Computed values

When calcite-type titanium borate is calculated with OFR2, the average DOS within approximately ±0.4 eV of the Fermi level is 0.469 states/eV per atom, the spin polarization near the Fermi level is 99.91 % and the max. atomic spin moment ms is 0.912 μB.

We ran r²SCAN on neutral Sn_Mg (13-fold site) in CoMg6Sn2 (P-62m) (simulation box of 27 atoms) and found that its average DOS within approximately ±0.4 eV of the Fermi level is 0.333 states/eV per atom, its spin polarization near the Fermi level is 1.97 % and its max. atomic spin moment ms is 1.345 μB.

We ran GFN1-xTB (tight binding) on C3Si7 (I-4m2) and found that its average DOS within approximately ±0.4 eV of the Fermi level is 0.080 states/eV per atom.

When Hg3Pd4Ta2 (C2/m) is calculated with mBEEF, the average DOS within approximately ±0.4 eV of the Fermi level is 0.585 states/eV per atom.